Simulation summary

- AlCpCl adsorbed on Al/Cu-terminated η2-CuAl(001) (axes b < c < a): rev-vdW-DF2 (remark: this method missed its lab check) formation energy (reference phases: Al(s), CH$_{4}$(g), HCl(g), H$_{2}$(g)) 3.56 eV
- SiCH3 adsorbed on Si-terminated MnP-type RhSi(011) (axes b < a < c) precovered with 13.9 F per nm², 1.58 nm² cell: rev-vdW-DF2 (remark: this method missed its lab check on clean surfaces; the surface itself rearranges; the layer rearranges into a lower form than its reference; an adsorbed state may be short-lived; the search may have missed a lower arrangement of the layer; may include a further rebuilding of the surface; the layer is metastable) formation energy w.r.t. CH$_{4}$(g) + SiH$_{4}$(g) + H$_{2}$(g) -0.09 eV, change in adsorption energy relative to the clean surface (positive = weaker binding) 0.45 eV
- interstitial O near the a-Al$_{2}$O$_{3}$/a-In$_{3}$GaZn$_{2}$O$_{8}$ interface, 0.3 Å into the amorphous Al2O3 from interface 1, bonded to 3 Al at charge 0, bonded to 3 Al + 1 In at charge -2, Fermi level at the VBM of amorphous In3GaZn2O8, against O2 molecules: HSE (remark: one site in one model; the defect moves or rebonds away from this site; not checked against measurements) formation energy of the defect with charge q = 0 1.12 eV
- interstitial Si near the interface of SiO2 on Si3N4, 2.4 Å into the amorphous Si3N4 from interface 1, bonded to 2 N + 1 O + 1 Si at charge +2, bonded to 2 N + 1 Si at charge -2, Fermi level at the VBM of amorphous Si3N4, against Si: r²SCAN (remark: one site in one model; the defect moves or rebonds away from this site; not checked against measurements) formation energy of the defect with charge q = 0 1.72 eV
- interstitial Ga near the interface of amorphous SiO2 on amorphous InGaZnO4 (model 2), 7.0 Å into the amorphous InGaZnO4 from interface 2, bonded to 4 O at charge +3, Fermi level at the VBM of amorphous InGaZnO4, against α-Ga: r²SCAN (remark: one site in one model; includes a wider rearrangement of the stack; the defect moves or rebonds away from this site; not converged with the cell's size; not checked against measurements) formation energy of the defect with charge q = +3 -5.12 eV
- O_i in a-Ga$_{2}$O$_{3}$, where, in charge state 0, a peroxide bond joins an O with 1.95 and 1.97 Å bonds to Ga and an O with 1.91 and 2.03 Å bonds to Ga, E$_{F}$ at the conduction band bottom, referenced to half the energy of O$_{2}$: HSE (remark: a learned potential made the glass; not checked against measurements, and a related check on crystals missed; one site in one model; includes a lasting rearrangement of the glass) formation energy at charge -2 -2.35 eV
- Rh(100) with adsorbed CHC: RPBE//rev-vdW-DF2 (remark: the same calculation in rev-vdW-DF2 missed its lab check) formation energy referenced to gas-phase CH$_{4}$ and H$_{2}$ 2.51 eV
- hydrogen interstitial defect in a-In-Sn-O, In/Sn = 9/1, averaged over sites, Fermi level at E$_{C}$, chemical potential from ½H$_{2}$: r²SCAN (remark: a learned potential made the glass; not checked against measurements; some of its traps are shallow in r2SCAN, and may ionise in a larger cell) formation energy at charge -1 1.53 eV
- fluorine interstitial defect in a-Ga-Zn-O, Ga/Zn = 1/1, site where it relaxes to a fluoride ion in charge state -1, F coordinated to two Zn atoms at 1.94 and 1.99 Å, E$_{F}$ at the CBM, relative to ½F$_{2}$: HISS (remark: a learned potential made the glass; not checked against measurements; one site in one model; includes a lasting rearrangement of the glass) formation energy at charge -1 -4.38 eV
- In-site P near the Al$_{2}$O$_{3}$/InP(001) interface with indium-terminated InP, 3.0 Å into the InP from interface 1, the upper cation-terminated (001) face of InP against Al2O3, at a site bonded to 4 P, Fermi level at the VBM of InP, against black P and tetragonal In: HISS (remark: one site in one model; includes a wider rearrangement of the stack; a hybrid's energy for a metal is a doubtful reference; not checked against measurements) formation energy of the defect with charge q = +2 0.96 eV
- O interstitial at SiO$_{2}$/polar Al$_{0.25}$Ga$_{0.75}$N interfaces, 0.4 Å into the amorphous SiO2 from interface 2, the N face, (000-1), of Al0.25Ga0.75N against SiO2, bonded to 1 N + 1 Si at charge +1, bonded to 1 Al + 1 Ga + 1 Si at charge -2, Fermi level at the VBM of Al0.25Ga0.75N, against O2 molecules: HISS (remark: one site in one model; not checked against measurements) formation energy of the defect with charge q = 0 -0.31 eV, formation energy of the defect with charge q = -1 3.79 eV
- CH$_{3}$CC on the (101) face of Al/Cu-terminated θ-CuAl$_{2}$: RPBE//rev-vdW-DF2 (remark: the same calculation in rev-vdW-DF2 missed its lab check) formation energy referenced to gas-phase CH$_{4}$ and H$_{2}$ 4.87 eV
- Ru(Me-amd)2 adsorbed on Al/Ru-terminated RuAl(110), Me-amd: N,N'-dimethylacetamidinate: r2SCAN+rVV10//rev-vdW-DF2 (remark: the same calculation in rev-vdW-DF2 missed its lab check; the slab's lower magnetic state isn't used) formation energy (reference phases: Ru(s), CH$_{4}$(g), NH$_{3}$(g), H$_{2}$(g)) 7.29 eV
- CHC(C)NH(ads) on CoSi$_{2}$(110) with Co/Si termination: r2SCAN+rVV10//rev-vdW-DF2 (remark: the same calculation in rev-vdW-DF2 missed its lab check) formation energy w.r.t. CH$_{4}$(g) + NH$_{3}$(g) + H$_{2}$(g) 4.00 eV
- near-interface oxygen vacancy in a-HfO$_{2}$/a-Al$_{2}$O$_{3}$, 0.1 Å from interface 1 in a-Al$_{2}$O$_{3}$, coordinated by 1 Al and 2 Hf, E$_{F}$ at the a-HfO$_{2}$ VBM, chemical potential referenced to O$_{2}$ molecules: HISS (remark: one site in one model; a nearby site is lower; a lower state of another sort isn't counted; not checked against measurements) formation energy of the defect with charge q = +1 2.54 eV
- Pt(111) with adsorbed CHCHCHCHCHCH: RPBE//rev-vdW-DF2 (remark: the same calculation in rev-vdW-DF2 missed its lab check) formation energy referenced to gas-phase CH$_{4}$ and H$_{2}$ 7.79 eV
- near-interface O vacancy in a-SiO$_{2}$/β-Ga$_{2}$O$_{3}$(-201), 6.1 Å into the β-Ga2O3 from interface 1, at a site bonded to 4 Ga, Fermi level at the VBM of β-Ga2O3, against O2 molecules: HISS (remark: one site in one model; not converged with the cell's size; not checked against measurements) formation energy of the defect with charge q = +2 -2.67 eV
- O adatom on Ru(0001) precovered with 5.9 CH$_{3}$ per nm², surface cell area 1.02 nm²: RPBE//rev-vdW-DF2 (remark: the same calculation in rev-vdW-DF2 missed its lab check on clean surfaces) formation energy referenced to gas-phase H$_{2}$O and H$_{2}$ -0.02 eV, change in adsorption energy relative to the clean surface (positive = weaker binding) 0.16 eV
- O_i in the interfacial region of Si$_{2}$N$_{2}$O on Si(001), interface 2, 0.3 Å into the Si, coordinated by 2 Si in charge state 0 and 2 Si in charge state -2, Fermi level at the valence-band maximum of Si, relative to the O$_{2}$ molecule: HSE (remark: one site in one model; the defect moves or rebonds away from this site; not checked against measurements) formation energy of the defect with charge q = -2 -0.41 eV
- a Si vacancy near the interface of HfO2/SiO2 on Si(110), 6.5 Å into the Si from interface 1, the upper (110) face of Si against SiO2, at a site bonded to 4 Si, Fermi level at the VBM of Si, against Si: r²SCAN (remark: one site in one model; not checked against measurements) formation energy of the defect with charge q = -2 4.74 eV
- H* on Si-terminated PtSi(011), axes b < a < c, pre-covered by 5.1 CH$_{3}$*/nm², surface cell area 1.58 nm²: RPBE//rev-vdW-DF2 (remark: the same calculation in rev-vdW-DF2 missed its lab check on clean surfaces) E$_{form}$ (ref. H$_{2}$(g)) 0.23 eV, change in adsorption energy relative to the clean surface (positive = weaker binding) 0.83 eV
- H(ads) on NbSi$_{2}$(10-12) (Si termination, CH$_{3}$ precoverage 7.8 nm⁻²), surface cell area 1.53 nm²: optB88-vdW//rev-vdW-DF2 (remark: the same calculation in rev-vdW-DF2 missed its lab check on clean surfaces; the surface itself rearranges; may include a further rebuilding of the surface) E$_{form}$ (ref. H$_{2}$(g)) -0.50 eV, change in adsorption energy relative to the clean surface (positive = weaker binding) -0.08 eV
- near-interface oxygen vacancy in a-Y$_{2}$O$_{3}$/a-SiO$_{2}$, a-SiO$_{2}$ side, 3.0 Å from interface 1, site with 2 Si nearest neighbors, Fermi level at the valence band maximum of a-Y$_{2}$O$_{3}$, O$_{2}$ molecule reference: r²SCAN (remark: one site in one model; a nearby site is lower; a lower state of another sort isn't counted; includes a wider rearrangement of the stack; not converged with the cell's size; not checked against measurements) formation energy of the defect with charge q = +2 2.48 eV
- oxygen vacancy (V_O) in amorphous indium silicon oxide with In:Si = 14:1, averaged over 11 sites with 4 In neighbours around the O site, E$_{F}$ at the CBM, relative to ½O$_{2}$: HSE (remark: a learned potential made the glass; not checked against measurements; some of its traps are shallow in r2SCAN, and may ionise in a larger cell) formation energy at charge 0 3.26 eV